DFT results

Compound	Case	Functional	Remark	Result
freestanding (-111)-oriented monoclinic Hf0.5Zr0.5O2 (P21/c) thin film with a thickness of 5 cation layers	alternate-plane Hf/Zr ordering, with in-plane lattice relaxation, areas of the bulk-truncated slab, bare surfaces	r2SCAN+rVV10	not checked against measurements; the k-mesh can miss a band edge	VBM depth below the mean vacuum level of the two faces 6.89 eV; electron affinity averaged over both surfaces 2.93 eV; calculated E_gap (counting any surface states) 4.0 eV
a free-standing (100) film of 6 cation layers cut from non-polar orthorhombic (Pbcn) HfO2	indexed on a 4.9 × 5.7 × 5.2 Å cell, at +1.5% biaxial strain, bare	one-shot HSE06 on r2SCAN+rVV10 orbitals and geometries	not checked against measurements; the k-mesh can miss a band edge	VBM depth below the mean vacuum level of the two faces 8.55 eV; electron affinity averaged over both surfaces 2.76 eV; calculated E_gap (counting any surface states) 5.8 eV
unsupported 8-cation-layer ZrO2 (112) slab cleaved from the tetragonal P42/nmc phase	top and bottom surfaces each with 4 H2O added per 37 Å², Miller indices of the 3.6 × 3.6 × 5.2 Å cell	one-shot HSE06 on r2SCAN+rVV10 orbitals and geometries	this method missed its lab check; it may have no barrier to the lower form; sensitive to the arrangement of H; only metastable; the k-mesh can miss a band edge	ionization energy from the bulk VBM averaged over both surfaces 7.08 eV